GaN, B_Ga–Ga_i pair, charge 0, Cs symmetry, atom: the defect's B, with 1 N and 2 Ga as neighbours
functional: DFT-r2SCAN
largest wavenumber from the one-atom partial Hessian (rest of the lattice frozen): 1218 cm⁻¹
ν̃_E (intermediate-stiffness axis, all other atoms fixed): 659 cm⁻¹
Einstein wavenumber along the softest principal axis (all other atoms fixed): 363 cm⁻¹

β-Ga2O3 (space group C2/m), C_O–C_O pair, charge +1, at a 3-fold site of O, Ci symmetry, atom: one of the defect's two C, with 1 C and 2 Ga as neighbours
functional: DFT-r2SCAN
largest wavenumber from the one-atom partial Hessian (rest of the lattice frozen): 1184 cm⁻¹
ν̃_E (intermediate-stiffness axis, all other atoms fixed): 596 cm⁻¹
Einstein wavenumber along the softest principal axis (all other atoms fixed): 404 cm⁻¹

GaAs, Be_Ga–Ga_As pair, charge -1, C3v symmetry, atom: the defect's Be, with 3 As as neighbours
functional: DFT-r2SCAN
largest wavenumber from the one-atom partial Hessian (rest of the lattice frozen): 531 cm⁻¹
ν̃_E (intermediate-stiffness axis, all other atoms fixed): 531 cm⁻¹
Einstein wavenumber along the softest principal axis (all other atoms fixed): 289 cm⁻¹

Si, Bi_Si–S_Si pair, charge 0, Cs but nearly C3v symmetry, atom: the defect's S, with 3 Si as neighbours
functional: DFT-r2SCAN
remark: a nearby empty level may soften the modes too much
largest wavenumber from the one-atom partial Hessian (rest of the lattice frozen): 280 cm⁻¹
ν̃_E (intermediate-stiffness axis, all other atoms fixed): 227 cm⁻¹
Einstein wavenumber along the softest principal axis (all other atoms fixed): 188 cm⁻¹
Einstein frequency along the stiffest axis (all other atoms fixed, 64-site supercell, single k-point): 285 cm⁻¹

C (space group Fd-3m), N on C's site, charge -1, C3v symmetry, atom: the defect's N, with 3 C as neighbours
functional: RPBE at r2SCAN's lattice
largest wavenumber from the one-atom partial Hessian (rest of the lattice frozen): 1008 cm⁻¹

4H-SiC, Al_Si–B_C pair, 4H polytype, charge +4, C3v symmetry, atom: the defect's B, with 4 C, 1 Al and 3 Si as neighbours
functional: DFT-r2SCAN
largest wavenumber from the one-atom partial Hessian (rest of the lattice frozen): 746 cm⁻¹
ν̃_E (intermediate-stiffness axis, all other atoms fixed): 537 cm⁻¹
Einstein wavenumber along the softest principal axis (all other atoms fixed): 524 cm⁻¹

wurtzite BeO, F_O–H_i pair, charge -2, Cs symmetry, atom: the defect's H, with 3 Be as neighbours
functional: DFT-r2SCAN
largest wavenumber from the one-atom partial Hessian (rest of the lattice frozen): 2027 cm⁻¹
ν̃_E (intermediate-stiffness axis, all other atoms fixed): 1913 cm⁻¹
Einstein wavenumber along the softest principal axis (all other atoms fixed): 1626 cm⁻¹

cubic Sc2O3 (space group Ia-3), Al on Sc's site next to F on O's site, charge 0, C1 symmetry, atom: the defect's F, with 1 Al, 3 Sc and 2 O as neighbours
functional: DFT-r2SCAN
largest wavenumber from the one-atom partial Hessian (rest of the lattice frozen): 390 cm⁻¹
ν̃_E (intermediate-stiffness axis, all other atoms fixed): 293 cm⁻¹
Einstein wavenumber along the softest principal axis (all other atoms fixed): 245 cm⁻¹

h-BN (space group P6_3/mmc), Mg_B–N_B pair, at the measured lattice, charge +1, C1 symmetry, atom: the defect's N, with 3 N as neighbours
functional: DFT-r2SCAN
largest wavenumber from the one-atom partial Hessian (rest of the lattice frozen): 1188 cm⁻¹
ν̃_E (intermediate-stiffness axis, all other atoms fixed): 1018 cm⁻¹
Einstein wavenumber along the softest principal axis (all other atoms fixed): 609 cm⁻¹

AlN, point defect O_N, charge -1, Cs symmetry, atom: the defect's O, with 3 Al as neighbours
functional: HSE06 at r2SCAN's lattice
largest wavenumber from the one-atom partial Hessian (rest of the lattice frozen): 688 cm⁻¹

GaSb, Be_Ga–V_Sb pair, charge 0, Cs symmetry, atom: the defect's Be, with 3 Sb as neighbours
functional: DFT-r2SCAN
largest wavenumber from the one-atom partial Hessian (rest of the lattice frozen): 502 cm⁻¹
ν̃_E (intermediate-stiffness axis, all other atoms fixed): 501 cm⁻¹
Einstein wavenumber along the softest principal axis (all other atoms fixed): 251 cm⁻¹

HfZrO4 (space group Pc), C_O–Ta_Hf pair, polar orthorhombic phase, Hf and Zr in alternate (001) planes, charge -3, at a 4-fold site of O, C1 symmetry, atom: the defect's C, with 1 Ta, 2 Zr, 1 Hf and 1 O as neighbours
functional: DFT-r2SCAN
largest wavenumber from the one-atom partial Hessian (rest of the lattice frozen): 809 cm⁻¹
ν̃_E (intermediate-stiffness axis, all other atoms fixed): 670 cm⁻¹
Einstein wavenumber along the softest principal axis (all other atoms fixed): 628 cm⁻¹

MgO (space group Fm-3m), N on O's site next to interstitial H, charge +1, Cs but nearly C3v symmetry, atom: the defect's H, with 1 N and 3 Mg as neighbours
functional: DFT-r2SCAN
largest wavenumber from the one-atom partial Hessian (rest of the lattice frozen): 3197 cm⁻¹
ν̃_E (intermediate-stiffness axis, all other atoms fixed): 1145 cm⁻¹
Einstein wavenumber along the softest principal axis (all other atoms fixed): 946 cm⁻¹

monoclinic ZrO2 (space group P21/c), Cl on O's site, charge 0, at a 3-fold site of O, C1 symmetry, atom: the defect's Cl, with 3 Zr and 9 O as neighbours
functional: PBEsol at r2SCAN's lattice
largest wavenumber from the one-atom partial Hessian (rest of the lattice frozen): 423 cm⁻¹

cubic In2O3, C_O–Ga_In pair, charge +4, C1 symmetry, atom: the defect's C, with 2 O and 1 Ga as neighbours
functional: DFT-r2SCAN
remark: the defect has a further local mode, which wasn't calculated
largest wavenumber from the one-atom partial Hessian (rest of the lattice frozen): 1228 cm⁻¹
ν̃_E (intermediate-stiffness axis, all other atoms fixed): 1146 cm⁻¹
Einstein wavenumber along the softest principal axis (all other atoms fixed): 435 cm⁻¹

cubic Y2O3 (space group Ia-3), Al_Y–Si_Y pair, charge +1, C1 symmetry, atom: the defect's Si, with 4 O as neighbours
functional: DFT-r2SCAN
largest wavenumber from the one-atom partial Hessian (rest of the lattice frozen): 626 cm⁻¹
ν̃_E (intermediate-stiffness axis, all other atoms fixed): 572 cm⁻¹
Einstein wavenumber along the softest principal axis (all other atoms fixed): 561 cm⁻¹

molybdenite (MoS2) (space group P6_3/mmc), Se_S–H_i pair, 2H polytype, at the measured lattice, charge -1, Cs symmetry, atom: the defect's H, with 1 S as neighbours
functional: DFT-r2SCAN
largest wavenumber from the one-atom partial Hessian (rest of the lattice frozen): 1757 cm⁻¹
ν̃_E (intermediate-stiffness axis, all other atoms fixed): 761 cm⁻¹
Einstein wavenumber along the softest principal axis (all other atoms fixed): 645 cm⁻¹

α-Al2O3 (space group R-3c), C_Al–Ga_Al pair, charge +3, C1 symmetry, atom: the defect's C, with 3 O as neighbours
functional: DFT-r2SCAN
largest wavenumber from the one-atom partial Hessian (rest of the lattice frozen): 1241 cm⁻¹
ν̃_E (intermediate-stiffness axis, all other atoms fixed): 1213 cm⁻¹
Einstein wavenumber along the softest principal axis (all other atoms fixed): 735 cm⁻¹

ferroelectric orthorhombic HfO2, C_O–Zr_Hf pair, charge -2, at a 4-fold site of O, C1 symmetry, atom: the defect's C, with 3 Hf and 1 Zr as neighbours
functional: DFT-r2SCAN
largest wavenumber from the one-atom partial Hessian (rest of the lattice frozen): 808 cm⁻¹
ν̃_E (intermediate-stiffness axis, all other atoms fixed): 705 cm⁻¹
Einstein wavenumber along the softest principal axis (all other atoms fixed): 663 cm⁻¹

CuAu-type InGaAs2, S_As–H_i pair, In and Ga in alternate (001) planes (the real alloy is mostly random), charge 0, Cs symmetry, atom: the defect's H, with 1 Ga as neighbours
functional: DFT-r2SCAN
largest wavenumber from the one-atom partial Hessian (rest of the lattice frozen): 1691 cm⁻¹
ν̃_E (intermediate-stiffness axis, all other atoms fixed): 784 cm⁻¹
Einstein wavenumber along the softest principal axis (all other atoms fixed): 694 cm⁻¹